[DFT (r2SCAN)] Mg4RhAu2Ag (R-3m): lattice constant a = 4.543 Å, lattice constant c = 22.49 Å
[PET-MAD-S 1.6 (machine-learned potential)] Br1 Ge2 I5 Sr1 (Cm) (remark: doubtful: it includes the strain energy of another functional's geometry): energy of mixing from SrGe2Br6 and SrGe2I6 in the C2/m structure = 14.80 meV/atom
[DFT (r2SCAN)] As1 Ce1 O1 Ru1 (P4/nmm): magnetic moment = 0.2 μB/atom
[DFT (PBEsol)] LaZnSbS (R-3m), Te substituting for Sb, 1 in 8: substitution energy = -0.4 eV
[PET-MAD-S 1.6 (machine-learned potential)] Ca1 Te3 Y2 (Immm) (remark: without LO-TO splitting): highest zone-center phonon = 182 cm-1
[HSE06+D3(BJ)] Hf2 S7 Se1 Sn2 (Pm), Bi_Sn center (next to 4 S and 2 Se), sublattice concentration 1/4 (remark: doubtful: it includes the strain energy of another functional's geometry): substitution energy = 1.2 eV
[DFT (r2SCAN)] Pb6 S5 Sn2 Te3 (Cm): hole mass (harmonic mean over directions) = 0.179 m_e
[DFT (PBEsol)] CdBeHg2Te4 (I-42m): electron effective mass = 0.04 m_e
[r²SCAN+rVV10] (11-20)-oriented C2 Ge1 V4 Zn1 surface (P-6m2), film thickness 7.3 Å: work function = 4.0 eV
[MACE-MPA-0 (machine-learned potential)] In3GaAl2As6 (Cm), neutral As vacancy (next to 2 Ga and 2 In), 36-atom cell, from the pure elements: formation energy = 2.2 eV
[hybrid DFT (HSE06)] (1 0 1)-oriented Cl3 K1 Mn1 surface (P4/mbm), film thickness 8.1 Å (remark: not the ground state): surface energy = 0.1 J/m2
[SCAN+rVV10] Hg4 Mg1 S8 Zn3 (P3m1), V_Hg^{0} center (site 4 of 4), cell size N_atoms = 48 (remark: doubtful: the moment doesn't fit the electron count, so bands are partly filled on this k-mesh): net spin moment of the cell = 0.517 μB, largest spin moment on one atom = 0.145 μB